Calculated properties

EAM (force field) gives Fe₂CoCu in #63 an E − E(Pmmm ordering) of 0.484 meV per atom. optB88-vdW gives IrNi2Cu in I4/mmm (remark: doubtful: it includes the strain energy of another functional's geometry) an E − E(Pmmm ordering) of -7.452 meV per atom. GGA-PBE predicts that Mg₃CdF₈ in #38 (remark: doubtful: it includes the strain energy of another functional's geometry) has an E − E(Pmmm ordering) of -11.84 meV per atom. GGA-PBE predicts that NaRb₃H₄ in #42 has an E − E(Pmmm ordering) of -12.44 meV per atom. PBE+SOC predicts that Cs₂Pb₂Cl₃Br₃ in #115 (remark: doubtful: it includes the strain energy of another functional's geometry) has an E − E(Pmmm ordering) of 5.698 meV per atom. GGA-PBEsol predicts that MgAl3B8 in C2/m has an E − E(Pmmm ordering) of 4.073 meV per atom. PBE+rVV10L predicts that Ti₂CdSi in #74 (remark: doubtful: it includes the strain energy of another functional's geometry) has an E − E(Pmmm ordering) of 1.542 meV per atom. PET-OMat-S (machine-learned potential) gives SnPb₃SSe₂Te in #25 an E − E(Pmmm ordering) of 3.683 meV per atom.